First-principles data

When the band of the umbrella of CH3 bonded to C (3 modes per cell) at the reacting site before the step O-H* + O-SiH2(NHtBu)* → (O)2SiH2* + tBuNH2 (earlier: SiH2(NHtBu)2 binds at O-H and loses NHtBu as tBuNH2) on a-InGaZnO4 surface at a coverage of 6.9 OH/nm² (lateral cell size 1.2 nm²) is calculated with rev-vdW-DF2 (remark: such values missed their lab check in r2SCAN+rVV10; one small patch, and a learned potential made the glass), the intensity-weighted harmonic frequency ΣI_iω_i/ΣI_i is 1356 cm^-1.
When one triplet O2 molecule in a-Hf2Si2O5N2 (lowest-energy site in one cell, centered 2.63 Å from the nearest atom of the pristine glass, shortest O–O contact 2.66 Å) is calculated with rev-vdW-DF2 on r2SCAN+rVV10 geometries (remark: not checked against measurements; a learned potential made the glass; the search can miss sites where the gas takes an electron or reacts), the energy of solution from the gas phase (negative if energetically favourable) is 0.06 eV.
We ran r2SCAN + harmonic transition-state theory on a Ge dangling bond with mixed back-bonding (two Si, one Ge) near SiO2-covered relaxed Si0.5Ge0.5(001) (1.4 Å into the Si0.5Ge0.5 from interface 1, total charge 0, reaction: Ge-H + H2O → Ge-OH + H2) (remark: one path at one site in one model; only H's modes are counted, with one too many at the saddle; no tunnelling; not checked against measurements) and found that its factor by which the forward reaction is faster with hydrogen than with deuterium at 125 °C is 2.1, its factor by which the forward reaction is faster with hydrogen than with deuterium at 400 °C is 1.3, its reverse-rate isotope ratio, H over D, at T = 125 °C is 1.0 and its reverse-rate isotope ratio, H over D, at T = 400 °C is 1.0.
We ran HSE on the magnesium-vacancy pair (Mg(B)–V(N)) in hexagonal boron nitride (at the measured lattice, charge -1, spin 1/2, about Cs symmetry, nucleus: B with 3 N at 1.43 Å, 2.42 Å from the atom with the most spin) (remark: in a test radical the isotropic part was over 25% off the all-electron value) and found that its A(¹¹B) principal value (smallest in magnitude) is 0.06 MHz, its ¹¹B principal hyperfine component A_2 (intermediate in magnitude) is 1.29 MHz, its boron-11 HFC principal value (largest in magnitude) is 9.91 MHz and its core spin-polarisation contribution to the ¹¹B Fermi contact term is -5.23 MHz.
When Ca on Hf's site next to interstitial H in monoclinic HfO2 in P21/c (net spin 0 μB at charge +1 and 1 μB at charge 0, in a metastable form at charge 0) is calculated with DD-r2SCAN (remark: one charge is never the lowest (negative U)), the configuration coordinate displacement ΔQ for the +1/0 transition is 6.54 amu^½ Å and the largest atomic displacement between the +1 and 0 charge states is 1.01 Å.
We ran HSE06-D3(BJ)//r2SCAN+rVV10 on the etch step *Ga + *PH2 + HF(g) → *Ga-F + PH3(g) (HF turning PH2 into PH3; once the site has reacted with 2 HF) on clean GaP(110) surface (periodic slab with a lateral area of 1.25 nm²) (remark: not checked against measurements; a better way to the gas may need less; includes a rearrangement after desorption) and found that its desorption energy of the gas-phase product is 1.23 eV.
When a surface Al atom (bonded to 6 Al, and to N of the adsorbate; 0.6 Å above the adsorbate-free surface's top heavy atom; one of 2 alike) beside intact adsorbed ZrCp(NMe2)3 on bare Al(111) (coverage 0.91 per nm²) is calculated with r2SCAN+rVV10 (remark: partly dissociated, with a bond stretched by over 18%), the lower end of the Al–Al bond-length range is 2.81 Å, the d_max(Al–Al) is 2.92 Å and the bond length between surface Al and adsorbate N is 1.97 Å.
When the reactant adduct in the vapor-phase ligand-exchange step Al(C2H5)Cl2 + Zn(C2H5)2 → Al(C2H5)2Cl + Zn(C2H5)Cl (spin-zero state) is calculated with PBE0-D3(BJ)//ωB97X-D3(BJ) (remark: not checked against measurements), the H_rel (298 K, separated reactants as zero) is -29.8 kJ mol⁻¹.